Calculated properties

Compound  Symmetry  Case  Functional  Strain along the (0001) plane normal [%]
GeSi5C5Sn  P3m1  +0.8% biaxial strain in the (0001) plane  r2SCAN  -0.253
CdZnS2  P3m1  +1% biaxial strain in the (0001) plane  r2SCAN  -0.762
LiRuF6  P312, trigonal  biaxially strained by -1.2% in the (0001) plane  HSE06  0.505
Ga2TeS  P6_3mc, hexagonal  biaxially strained by +1.6% in the (0001) plane  HSE06+D3  -0.814
GaAl3N2P2  P3m1  +4.5% biaxial strain in the (0001) plane  r2SCAN  -3.011
GeSi6C  P3m1, trigonal  biaxially strained by +1.5% in the (0001) plane  r2SCAN  -0.463
RaMgPH  P3m1  -0.5% biaxial strain in the (0001) plane  r2SCAN  0.436
GeS  P3m1, trigonal  biaxially strained by +2% in the (0001) plane  r2SCAN+rVV10  -2.236
Hf2Mn3Ga  R-3m, rhombohedral  biaxially strained by -0.5% in the (0001) plane  r2SCAN  0.400
Zr2S2SeTe  P3m1  +1% biaxial strain in the (0001) plane  r2SCAN+D3(BJ)  -0.532
NaLi2BiBr6  R-3  +0.75% biaxial strain in the (0001) plane  r2SCAN  -0.647
Zn4InGaO7  P63/mmc  -2.4% biaxial strain in the (0001) plane  r2SCAN  2.087
Mg2ScTaO6  R3, rhombohedral  biaxially strained by -0.75% in the (0001) plane  r2SCAN  0.546
SnSi3  R-3m, rhombohedral  biaxially strained by -3% in the (0001) plane  r2SCAN  1.383
GaSb3Se4Te2  R3m  -0.8% biaxial strain in the (0001) plane  r2SCAN+rVV10  0.872
Bi2O2S  P-3m1, trigonal  biaxially strained by +2% in the (0001) plane  HSE06  -1.960
InAl2P3  P3m1, trigonal  biaxially strained by +0.5% in the (0001) plane  r2SCAN  -0.259
In3AlSb2As2  R3m, rhombohedral  biaxially strained by -2.4% in the (0001) plane  r2SCAN  1.388
Al2B6N5P3  P3m1  -3% biaxial strain in the (0001) plane  r2SCAN  0.679
Sn2Ge2STe3  R3m, rhombohedral  biaxially strained by +1.5% in the (0001) plane  r2SCAN  -1.918
Ba2ScBiO6  R-3  +1% biaxial strain in the (0001) plane  PBEsol  -0.679
SnGe3  R3m, rhombohedral  biaxially strained by +1.5% in the (0001) plane  r2SCAN  -0.587
In2AlP3  P-3m1, trigonal  biaxially strained by -1% in the (0001) plane  r2SCAN  0.881
TiSTe  P-3m1  -4.5% biaxial strain in the (0001) plane  r2SCAN+rVV10  2.729